First-principles data

| compound | space group | system | theory | remark | result |
|---|---|---|---|---|---|
| Pt₂Zn₄AlSi | - | (112̄0)-oriented slab, thickness: approx. 10 Å, indexing: ordered cell | SOGGA | - | calculated band gap 0.00 eV |
| Zn₂SnGeAs₄(1 0 0) surface | I4̄, No. 82 | 11.5 Å thick | hybrid DFT (HSE06) | - | ionization potential 5.37 eV |
| VFePt₂ | Pmmn, No. 59 | - | DFT (PBEsol) | doubtful | bulk modulus 241 GPa |
| Nb₇Mn₆(101̄1) surface | R3̄m, No. 166 | 12.6 Å thick | DFT (r2SCAN) | - | density of states within about 0.2 eV of the Fermi level 0.865 states/eV per atom; spin polarisation near the Fermi level 2.14 %; largest spin moment on one atom 4.011 μB |
| AuAg | Pmma, No. 51 | - | rev-vdW-DF2 | - | calculated band gap 0.00 eV |
| La₂BiTe(112̄0) surface | R3̄m, No. 166 | 9.2 Å thick | DFT (r2SCAN) | - | density of states within about 0.2 eV of the Fermi level 0.578 states/eV per atom |
| bismuth niobate | P1̄, No. 2 | substitutional cerium impurity at the niobium site (CeNb) (site 2 of 2), 1 in every 4 substituted | hybrid DFT (HSE06) | doubtful: the cell isn't fully relaxed | substitution energy 0.60 eV |
| L21 FeCo₂Ga(1 1 0) surface | - | 4.0 Å thick | DFT (r2SCAN) | - | net moment 1.50 μB per atom |
| CaAu₄Ag₂ | I4/mmm, No. 139 | neutral vacancy on the gold sublattice (VAu), 28-atom simulation cell | r²SCAN+D3(BJ) | - | density of states within about 0.4 eV of the Fermi level 0.308 states/eV per atom |
| CaAlSi(1 1 0) surface | I4₁md, No. 109 | 13.4 Å thick | DFT (r2SCAN) | - | mean distance to the nearest neighbour 2.653 Å; distance between the film's outermost nuclei 11.94 Å; shortest distance between two atoms 2.377 Å |
| Cu₇GaAl₄ | P1̄, No. 2 | - | PET-OMat-S (machine-learned potential) | - | shear modulus (Hill average) 49.84 GPa; Young's modulus (Hill average) 130.7 GPa; Poisson's ratio (Hill average) 0.311; longitudinal speed of sound in a polycrystal 5.253 km/s; transverse speed of sound in a polycrystal 2.751 km/s; elastic Debye temperature 388.8 K |
| SrMg₆AlIn | P4mm, No. 99 | - | DFT (PBEsol) | - | density of states within about 0.4 eV of the Fermi level 0.417 states/eV per atom; shear modulus (Hill average) 20.70 GPa; Young's modulus (Hill average) 52.74 GPa; highest zone-centre vibration of the computed cell 273.5 cm⁻¹; energy of mixing from SrMg6Al2 and SrMg6In2 in the P4/mmm structure -0.810 meV/atom; Poisson's ratio (Hill average) 0.274 |
| YHBrI | - | neutral Y vacancy in a sheet, 36-atom cell | DFT (r2SCAN) | - | net spin moment of the cell 3 μB |
| TiCoGe | - | (101̄0)-oriented slab, ~10 Å thick, indexed on the ordered crystal's axes, outermost Co replaced by Pd | SOGGA | - | calculated band gap 0.00 eV |
| Sc₂RuZn₄(1 0 0) surface | P4/nmm, No. 129 | 10.0 Å thick | hybrid DFT (HSE06) | doubtful: it includes the strain energy of another functional's geometry | surface energy 1.46 J/m² |
| VMoAs₄(0 1 0) surface | Cm, No. 8 | 8.2 Å thick | DFT (r2SCAN) | - | density of states within about 0.2 eV of the Fermi level 0.346 states/eV per atom |